formula, symmetry, system, theory, remark, "S (600 K, doping 1e+18 cm⁻³) [μV/K]", "S (600 K, doping 1e+19 cm⁻³) [μV/K]", "S (600 K, doping 1e+20 cm⁻³) [μV/K]", "S (600 K, doping 1e+21 cm⁻³) [μV/K]"
cubic rubidium hexafluorotitanate(IV), Fm-3m, holes, HSE06 + SOC, "The holes are so heavy that they may hop rather than move in bands, which the calculation assumes", 893, 695, 496, 297